First-principles data

## Ge5C3 (No. 121)
BEEF-vdW results
electron effective mass m*: 0.09 m0

## γ-InSe (No. 160), Be_In (site 1 of 2), 1-in-14 replacement
rVV10 results
substitution energy: 0.53 eV

## TiCo2Pt (No. 123), Co_Pt×, 32 atoms per supercell
PBEsol results
average DOS within approximately ±0.4 eV of the Fermi level: 1.036 states/eV per atom
spin polarization near EF: -37.92 %
total spin moment ms of the cell: 12.56 μB
largest local magnetic moment (spin contribution): 1.038 μB

## Rb2NaRuF6 (No. 225), V_F×, relative to the pure elements, supercell of 30 atoms
PBEsol results
formation enthalpy: 4.80 eV

## CaMg11Pd (No. 12), V_Pd×, 52 atoms per supercell
PBEsol results
average DOS within approximately ±0.4 eV of the Fermi level: 0.494 states/eV per atom

## CuAlSeTe (No. 24), V_Cu×, relative to the pure elements, supercell of 32 atoms
r2SCAN results
formation enthalpy: 0.37 eV

## (10-11)-oriented Zr6Mn7 surface (No. 166), d_slab = 4.2 Å
HSE06 results
workfunction: 3.32 eV

## Pt3Pd3Ge2Si (No. 143)
OFR2 results
average DOS within approximately ±0.4 eV of the Fermi level: 0.208 states/eV per atom

## Ba2Pb2TaNb3O12 (No. 107)
BEEF-vdW results
remark: doubtful: it includes the strain energy of another functional's geometry
ΔEf: -2.49 eV per atom

## (001)-oriented NaIBr3 surface (No. 2), d_slab = 16.1 Å
r2SCAN results
remark: doubtful: it includes the strain energy of another functional's geometry
surface energy: 0.06 J/m²

## AgCu2GaTe4 (No. 38)
HISS results
calculated bandgap: 0.00 eV

## Sc2V3O8 (No. 12), Cl_O (next to 1 Sc and 2 V), 1-in-16 replacement
r2SCAN results
spin polarization near EF: 99.78 %
total spin moment ms of the cell: 11 μB
largest local magnetic moment (spin contribution): 1.590 μB

## MgCu2Zn4 (I4/mmm), Mn substituting for Mg, 1 in 4
r2SCAN results
average DOS within approximately ±0.4 eV of the Fermi level: 0.278 states/eV per atom
spin polarization near EF: -2.42 %
total spin moment ms of the cell: 3.656 μB
largest local magnetic moment (spin contribution): 4.044 μB

## FeC6Sn2N6 (No. 147)
HSE12s+SOC results
calculated bandgap: 4.89 eV

## Hf2MnRh (No. 123)
optB88-vdW results
remark: doubtful
Fermi velocity averaged over the Fermi surface: 3.256 10⁵ m/s

## ordered Hf0.2Ti0.8S2 (No. 164), V_S× (site 5 of 5), relative to the pure elements, supercell of 45 atoms
rev-vdW-DF2 results
remark: doubtful: it includes the strain energy of another functional's geometry
formation enthalpy: 4.04 eV